Calculated properties

Q: What does r²SCAN-D4/SMD//B3LYP-D4 give for the aqueous cleavage of the Si-Ge bond of Si(OSiH3)(GeH3)2-GeH3 (a cluster model of SiGe under its native oxide) by F⁻ (3 additional explicit water molecules, 1 M etchant, associative mechanism) (remark: this method missed its lab check)?
A: The ΔG of the reactant complex vs. separated reactants (25 °C) is 35.0 kJ/mol, the first transition-state free energy referenced to the reactants at infinite separation (silicon–fluorine bond formation, 25 °C) is 64.9 kJ/mol, the ΔG of the first intermediate (adduct) vs. separated reactants at 25 °C is 36.0 kJ/mol, the Gibbs free energy change at 25 °C from the separated reactants to the second intermediate, with the bond broken and a new group bonded to the central atom is 46.1 kJ/mol, the ΔG‡ of TS3 for Si–O formation with H transfer at 25 °C, measured from the separated reactants is 53.4 kJ/mol and the relative free energy of the product complex (PC) at 25 °C, with the sum of the isolated reactants set to zero is -39.2 kJ/mol.

Q: What does PBE0-D3(BJ)/SMD//B3LYP-D4 give for the cleavage of the Si-N bond in Si(NH2)3-NHSiH3 (Si3N4 cluster model) by aqueous F⁻ in the presence of NH4⁺ (with 3 extra water molecules treated explicitly, 1 mol L⁻¹ preassembled etchant, via an associative pathway) (remark: this method missed its lab check)?
A: The ΔG of the reactant complex vs. separated reactants (25 °C) is 15.8 kJ/mol, the first transition-state free energy referenced to the reactants at infinite separation (silicon–fluorine bond formation, 25 °C) is 51.6 kJ/mol, the ΔG of the first intermediate (adduct) vs. separated reactants at 25 °C is 33.1 kJ/mol, the Gibbs energy ΔG of transition state 2 (transfer of hydrogen) relative to the infinitely separated reactants at 25 °C is 39.3 kJ/mol, the Gibbs free energy change from the separated reactants to the second intermediate, an adduct, at 25 °C is 22.3 kJ/mol and the relative free energy of the product complex (PC) at 25 °C, with the sum of the isolated reactants set to zero is -40.4 kJ/mol.

Q: What does LC-ωPBE-D3(BJ)/SMD//B3LYP-D4 give for the aqueous cleavage of the Si-O bond of Si(CH2CH2CF3)(OH)2-OSiH3 (a cluster model of a low-k film or a silane's monolayer) by F⁻ (3 additional explicit water molecules, 1 M etchant, associative mechanism) (remark: this method missed its lab check)?
A: The ΔG of the reactant complex vs. separated reactants (25 °C) is 25.4 kJ/mol, the first transition-state free energy referenced to the reactants at infinite separation (silicon–fluorine bond formation, 25 °C) is 57.5 kJ/mol, the free energy ΔG of the reaction intermediate referenced to infinitely separated reactants (adduct, 25 °C) is 49.4 kJ/mol, the ΔG of TS2 vs. separated reactants (Si–O cleavage, 25 °C) is 76.2 kJ/mol and the relative free energy of the product complex (PC) at 25 °C, with the sum of the isolated reactants set to zero is 49.9 kJ/mol.

Task: estimate the ωB97M-V/C-PCM//B3LYP-D4 result for Ge–Ge bond cleavage in the SiGe cluster model Ge(SiH3)2(OH)-GeH3 by HF2⁻ in aqueous solution (3 extra explicit H2O, [etchant] = 1 M, direct route, no adduct) (remark: this method missed its lab check).
Answer: ΔG of the reactant complex vs. separated reactants (25 °C) 30.3 kJ/mol, free energy of activation for step 1 (Ge-Ge bond rupture with Ge-F bond formation) relative to the separate reactants at 25 °C 116.8 kJ/mol, Gibbs energy of the first intermediate relative to the separated reactants (with the bond broken and a new group on the center, 25 °C) 115.5 kJ/mol, G(TS2) − G(separated reactants) at 25 °C (TS2: Ge–F formation + 2 H transfers) 137.0 kJ/mol, Gibbs free energy change at 25 °C from the separated reactants to the second intermediate, with the bond broken and a new group bonded to the central atom 127.0 kJ/mol and relative free energy of the product complex (PC) at 25 °C, with the sum of the isolated reactants set to zero 12.0 kJ/mol

Task: estimate the DLPNO-CCSD(T)/CBS//B3LYP-D4 plus ωB97M-V/SMD solvation result for the aqueous cleavage of the Si-O bond of SiH(SiH3)2-OH (a cluster model of silicon) by HF with H3O⁺ (with 3 extra water molecules treated explicitly, 1 mol L⁻¹ preassembled etchant, via an associative pathway) (remark: this method missed its lab check).
Answer: ΔG of the reactant complex vs. separated reactants (25 °C) 28.1 kJ/mol, ΔG‡(TS1) relative to separated reactants (Si–F formation + 3 H transfers, 25 °C) 53.6 kJ/mol, free energy ΔG of the reaction intermediate referenced to infinitely separated reactants (adduct, 25 °C) 21.3 kJ/mol and relative free energy of the product complex (PC) at 25 °C, with the sum of the isolated reactants set to zero 1.8 kJ/mol

Task: estimate the PBE0-D3(BJ)/SMD//B3LYP-D4 result for the cleavage of the Si–O bond by aqueous OH⁻ in the Si(OH)2F-OSi(OH)3 cluster model of SiO2 (1 further explicit water, etchant at 1 mol/L, associative path) (remark: this method missed its lab check; with so few waters the separated reactants lie too high, so the etchant seems too reactive).
Answer: ΔG of the reactant complex vs. separated reactants (25 °C) -67.2 kJ/mol, G(TS1) − G(separated reactants) for Si–O bond formation with H transfer at 25 °C -21.3 kJ/mol, free energy ΔG of the reaction intermediate referenced to infinitely separated reactants (adduct, 25 °C) -58.9 kJ/mol, ΔG of TS2 vs. separated reactants (Si–O cleavage, 25 °C) -21.8 kJ/mol and relative free energy of the product complex (PC) at 25 °C, with the sum of the isolated reactants set to zero -52.4 kJ/mol

Q: What does ωB97M-V/C-PCM//B3LYP-D4 give for the F⁻-promoted hydrolytic rupture of the silicon–silicon bond in a Si(SiH3)F2-SiH3 cluster representing silicon in aqueous medium (3 additional explicit water molecules, 1 M etchant, associative mechanism) (remark: this method missed its lab check)?
A: The ΔG of the reactant complex vs. separated reactants (25 °C) is 17.7 kJ/mol, the ΔG‡(TS1) relative to separated reactants (Si–O formation + 2 H transfers, 25 °C) is 38.9 kJ/mol, the ΔG of the first intermediate (adduct) vs. separated reactants at 25 °C is 3.3 kJ/mol, the G_rel of the second TS (Si–Si bond rupture, 25 °C, zero at the isolated reactants) is 46.9 kJ/mol, the Gibbs free energy change at 25 °C from the separated reactants to the second intermediate, with the bond broken and a new group bonded to the central atom is 34.0 kJ/mol and the relative free energy of the product complex (PC) at 25 °C, with the sum of the isolated reactants set to zero is -108.8 kJ/mol.

Task: estimate the r²SCAN-D4/SMD//B3LYP-D4 result for Si–O bond cleavage in Si(OSiH3)2F-OSiH3 (SiO2 cluster model) by two HF molecules in aqueous solution (with 3 extra water molecules treated explicitly, 1 mol L⁻¹ preassembled etchant, via an associative pathway) (remark: this method missed its lab check).
Answer: ΔG of the reactant complex vs. separated reactants (25 °C) 31.4 kJ/mol, G(TS1) − G(separated reactants) for Si–F bond formation with H transfer at 25 °C 55.3 kJ/mol, ΔG of the first intermediate (adduct) vs. separated reactants at 25 °C 30.8 kJ/mol, ΔG(TS2, 2 H transfers) vs. separated reactants at 25 °C 39.8 kJ/mol, Gibbs free energy change from the separated reactants to the second intermediate, an adduct, at 25 °C 44.8 kJ/mol and relative Gibbs energy of TS3 (Si-O scission, 25 °C, separated reactants = 0) 57.3 kJ/mol

Task: estimate the ωB97M-V/C-PCM//B3LYP-D4 result for the aqueous cleavage of the Si-O bond of SiF3-OSi(OH)2F (a cluster model of SiO2) by water (helped by H3PO4) (3 further explicit waters, etchant at 1 mol/L, associative path) (remark: this method missed its lab check).
Answer: ΔG of the reactant complex vs. separated reactants (25 °C) 12.9 kJ/mol, ΔG of the first intermediate (adduct) vs. separated reactants at 25 °C 25.9 kJ/mol, Gibbs energy ΔG of transition state 2 (transfer of hydrogen) relative to the infinitely separated reactants at 25 °C 38.2 kJ/mol, Gibbs free energy change from the separated reactants to the second intermediate, an adduct, at 25 °C 25.2 kJ/mol, Gibbs energy of the third activated complex (breaking of the Si-O bond and transfer of H) minus that of the separated reactants at 25 °C 40.4 kJ/mol and relative free energy of the product complex (PC) at 25 °C, with the sum of the isolated reactants set to zero 34.5 kJ/mol

Q: What does ωB97M-V/C-PCM//B3LYP-D4 give for the reaction in which water breaks the Si-Cl bond of aqueous SiCl(OH)2-Cl (associative route in pure H₂O, 3 explicit waters in addition to the reactants) (remark: this method missed its lab check)?
A: The ΔG of the reactant complex vs. separated reactants (25 °C) is 5.2 kJ/mol, the first transition-state free energy referenced to the reactants at infinite separation (silicon–oxygen bond formation, 25 °C) is 35.3 kJ/mol, the free energy ΔG of the reaction intermediate referenced to infinitely separated reactants (adduct, 25 °C) is 17.3 kJ/mol and the relative free energy of the product complex (PC) at 25 °C, with the sum of the isolated reactants set to zero is -26.2 kJ/mol.

Task: estimate the PBE0-D3(BJ)/SMD//B3LYP-D4 result for the Si-N cleavage reaction in silicon nitride wet etching by aqueous H2F3⁻ (model cluster Si(NH2)2(OH)-NHSiH3) (3 additional explicit water molecules, 1 M etchant, associative mechanism) (remark: this method missed its lab check).
Answer: ΔG of the reactant complex vs. separated reactants (25 °C) -7.8 kJ/mol, first transition-state free energy referenced to the reactants at infinite separation (silicon–fluorine bond formation, 25 °C) 15.8 kJ/mol, ΔG of the first intermediate (adduct) vs. separated reactants at 25 °C -41.3 kJ/mol, ΔG(TS2, 2 H transfers) vs. separated reactants at 25 °C -25.5 kJ/mol, Gibbs free energy change from the separated reactants to the second intermediate, an adduct, at 25 °C -46.4 kJ/mol and Gibbs free energy of TS3 (Si-F bond formation) relative to the separated reactants at 25 °C -4.6 kJ/mol

Q: What does ωB97M-V/SMD//B3LYP-D4 give for the Si-N cleavage reaction in silicon nitride wet etching by aqueous H2F3⁻ (model cluster Si(NH2)3-NH2) (3 additional explicit water molecules, 1 M etchant, associative mechanism) (remark: this method missed its lab check)?
A: The ΔG of the reactant complex vs. separated reactants (25 °C) is -9.9 kJ/mol, the first transition-state free energy referenced to the reactants at infinite separation (silicon–fluorine bond formation, 25 °C) is 8.1 kJ/mol, the free energy ΔG of the reaction intermediate referenced to infinitely separated reactants (adduct, 25 °C) is -46.4 kJ/mol, the free-energy change from the separated reactants to the second transition state (Si–N bond scission accompanied by hydrogen transfer) at 25 °C is -25.6 kJ/mol and the relative free energy of the product complex (PC) at 25 °C, with the sum of the isolated reactants set to zero is -86.4 kJ/mol.